Crystal	Space group	System	Method	Remark	Result
an isolated pair of neutral Be and Zr atoms	-	lowest electronic state found, the interaction energy over the bare nuclei's repulsion	scalar-relativistic r²SCAN	not checked against measurements; r2SCAN's free Zr atom has a configuration that isn't the lowest in CCSD(T)	interatomic screening function at 1.3 Å separation 0.00508; interatomic screening function at 1.4 Å separation 0.00370; interatomic screening function at 1.5 Å separation 0.00271; interatomic screening function at 1.6 Å separation 0.00194; interatomic screening function at 1.8 Å separation 0.000685; interatomic screening function at 2 Å separation -0.000309
pre-reactive complex for Al(CH3)3 + Si(OH)(NH2)3 → Al(OSi(NH2)3)(CH3)2 + CH4 (gas phase)	-	singlet; second reactant: a molecular model of a silanol on nitride; surface modeled: silicon nitride	r²SCAN-D4//ωB97X-D3(BJ)	not checked against measurements	enthalpy relative to the separated reactants at 298 K -111.8 kJ/mol
tetragonal RuO2	P42/mnm, no. 136	hydrogen trapped by the ruthenium vacancy, H at a site neighboring 1 O	RPBE on rescaled r²SCAN geometries	not checked against measurements; run without spin, though r2SCAN would give the crystal moments; it has a very soft mode at the vacancy, so its vibrations are rough	vacancy trap binding energy for the hydrogen interstitial (attraction positive, r2SCAN ZPVE included) 1.09 eV
a-InGaZnO (In:Ga:Zn = 1:3:2)	-	H atom (neighbours Zn at 1.77 Å (which has 4 O); nearest O at 2.46 and 2.54 Å) with the most spin in its sphere at interstitial H (charge 0; as H on metal; nearest metals Zn at 1.8 Å, Ga at 2.4 Å, Ga at 2.6 Å, Ga at 3.1 Å and Ga at 3.3 Å)	r2SCAN meta-GGA	a learned potential made the glass; this form is never the stable one in HSE06	s-channel spin population in the atom's projector augmented-wave sphere 0.282 electrons